formula & space group & functional & small-sphere absorption in water over the 400–700 nm range [μm²/μm³] & small-sphere absorption in water over the 700–1350 nm range [μm²/μm³] \\
\hline
Ba2Pd5Pt5 & Pmmm & r2SCAN meta-GGA & 16 & 4.9 \\
FeCo2Al3 & P4/mmm & r2SCAN meta-GGA & 17 & 5.1 \\
Hf2Pd3Zn & P4mm & r2SCAN meta-GGA & 12 & 6.4 \\
Nb2SiC & P63/mmc & r2SCAN meta-GGA & 12 & 4.1 \\
ordered BaGa1.5Al0.5 & Fmmm & r2SCAN meta-GGA & 15 & 7.1 \\
LaYSn & I4/mmm & r2SCAN meta-GGA & 18 & 5.0 \\
FeCo2Pt & I4/mmm & r2SCAN meta-GGA & 13 & 3.9 \\
BiSc6Se3S2 & C2/m & r2SCAN meta-GGA & 24 & 12 \\
Sr2Pd6Ge & P-3m1 & r2SCAN meta-GGA & 20 & 6.4 \\
Sr2Pd3Sn4Ge & P-4m2 & r2SCAN meta-GGA & 24 & 5.1 \\
Sc2RhGa & P4/mmm & r2SCAN meta-GGA & 17 & 7.5 \\
V3AuC2 & P63/mmc & r2SCAN meta-GGA & 17 & 3.7 \\